DFT (r2SCAN) gives Pd5CuIn2 (space group Pbam) an absolute value of the nuclear quadrupole coupling constant of indium of 26.7 MHz and a highest zero-field quadrupole resonance frequency of the In nuclei of 4.41 MHz.